Simulation summary

At the DFT (r2SCAN) level, Ti4Pt2Cu3 in P-3m1 shows a field gradient Vzz (Pt) of 8.44 ×10²¹ V/m² and a field gradient's asymmetry (Pt) of 0.01.

According to r2SCAN + SOC, hexagonal BaVSe3 has a magnetic anisotropy constant of -1.19 MJ/m³ and a magnetic anisotropy energy of -0.95 meV per magnetic atom.

At the r2SCAN+rVV10 level, Sr2PtCu in R3m shows a field gradient Vzz (Pt) of 19.5 ×10²¹ V/m² and a field gradient's asymmetry (Pt) of 0.00.

At the DFT (r2SCAN) level, Y3GeN in Cmcm shows a volume of 21.1 Å³ per atom.

According to HSE06 + SOC, Y3SbO3 in C2/m has a undoped Seebeck coefficient (second, 600 K) of -22 μV/K.

At the DFT (r2SCAN) level, the 193Ir Mössbauer spectrum of Y2Ir3Si in P63/mmc shows a quadrupole splitting (Ir) of -4.07 mm/s, a field gradient Vzz (Ir) of -23.5 ×10²¹ V/m² and a field gradient's asymmetry (Ir) of 0.88.

At the DFT (r2SCAN) level, gadolinium bromide tungstate in P-1 (for T = 300 K) shows a lattice thermal conductivity (a) of 0.97 W/(m K), a lattice thermal conductivity (b) of 0.98 W/(m K) and a lattice thermal conductivity (c) of 1.0 W/(m K).

At the DFT (r2SCAN) level, Au-197 Mossbauer data on Ta4AuZnC2 in P-6m2 shows a quadrupole splitting (Au) of -4.40 mm/s, a field gradient Vzz (Au) of -41.5 ×10²¹ V/m² and a field gradient's asymmetry (Au) of 0.00.

According to r2SCAN+rVV10, AsP5 in Cm has a rms displacement at 298 K (As, a) of 0.110 Å, a rms displacement at 298 K (As, b) of 0.087 Å, a rms displacement at 298 K (As, c) of 0.103 Å, a rms displacement at 298 K (P, a) of 0.114 Å, a rms displacement at 298 K (P, b) of 0.088 Å and a rms displacement at 298 K (P, c) of 0.114 Å.

According to r2SCAN + SOC, MnCo2Pt8 in C2/m has a magnetic anisotropy constant of 1.86 MJ/m³, a magnetic anisotropy energy of 0.62 meV per magnetic atom, a magnetic anisotropy field of 6.0 T, a magnetic hardness parameter of 1.98 and a bound on the energy product of 119 kJ/m³.

At the DFT (r2SCAN) level, potassium hexahydroxostannate(IV) in R-3 (for T = 300 K) shows a heat capacity weighted anharmonic linewidth percent of frequency of 3.2.

At the r2SCAN+rVV10 with HSE06 band edges level, Na4OI2(001) covered by BP(100) shows a valence offset (film less substrate) of 0.40 eV and a conduction offset (film less substrate) of -1.38 eV.